1. free-standing (111) slab of nonpolar orthorhombic (Pbcn) Hf0.5Zr0.5O2 with 5 cation layers, 4.9 × 5.7 × 5.2 Å cell setting, Hf/Zr ordered in alternate layers, substitutional NH on 2 O site(s) per 48 Å² of each surface: LDA on r2SCAN+rVV10 geometries (remark: not checked against measurements; it may have no barrier to the lower form; only metastable) surface energy σ (mean of both faces, relative to the crystal and free NH3 and H2O at 0 K) 2.25 J/m^2, E_rel w.r.t. bulk monoclinic P21/c, NH3(g) and H2O(g) at 0 K 874.5 meV per cation
2. a free-standing (211) film of 5 cation layers cut from antipolar orthorhombic (Pbca) HfO2, indexed on a 10.0 × 5.2 × 5.0 Å cell, with 4 × (O replaced by 2 F) on each face per 89 Å² cell: LDA on r2SCAN+rVV10 geometries (remark: not checked against measurements) surface energy σ (mean of both faces, relative to the crystal and free HF and H2O at 0 K) -0.09 J/m^2, E_rel w.r.t. bulk monoclinic P21/c, HF(g) and H2O(g) at 0 K 3.8 meV per cation, bulk energy of the parent phase with respect to monoclinic P21/c bulk 28.9 meV per cation, surface reaction energy for HF on the bare film, per O swapped for 2 F with H2O eliminated (negative if downhill) -2.287 eV, abs(E_vac(top face) − E_vac(bottom face)) 0.00 eV
3. cobalt metal (20-23) surface (P6_3/mmc, No. 194), vicinal, unreconstructed, terrace plane: (10-11), terrace termination: short d12, edge termination: lowest PBEsol energy, min. CN: 7 (Co): PBEsol (remark: not checked against measurements) surface energy σ 2.97 J/m^2; vs experiment: Co (Fm-3m): mean surface energy 2.282 J/m² (high temperature, near melting point)
4. free-standing brookite TiO2(001) slab with 6 cation layers, indices referred to a 9.2 × 5.4 × 5.1 Å cell, 1 × (2 N substituting for 3 O) per 50 Å² surface cell on each side: r2SCAN+rVV10 (remark: not checked against measurements) surface energy σ (mean of both faces, relative to the crystal and free NH3 and H2O at 0 K) 2.83 J/m^2, substitution energy relative to the bare film per 3 O replaced with 2 N, with NH3 as reactant and H2O as product (negative if favourable) 4.421 eV, abs(E_vac(top face) − E_vac(bottom face)) 0.00 eV, change in ionization potential relative to the bare film (from the bulk VBM, averaged over both surfaces) -0.07 eV